formula	symmetry	system	functional	remark	result
rutile TiO₂	P4₂/mnm	Os_Ti defect, net spin 1 μB at charge +3 and 2 μB at charge +2	r2SCAN	depends on the cell's size	generalized coordinate change ΔQ, charge states +3/+2 1.20 amu^½ Å; largest single-atom relaxation between charge states +3 and +2 0.06 Å
4H-SiC	-	(Nᵢ + S_C) complex, on the hexagonal site of C, net spin 1 μB at charge 0 and 0 μB at charge -1, in a metastable form at charge 0	r2SCAN	one charge is never the lowest (negative U)	generalized coordinate change ΔQ, charge states 0/-1 1.09 amu^½ Å; largest single-atom relaxation between charge states 0 and -1 0.09 Å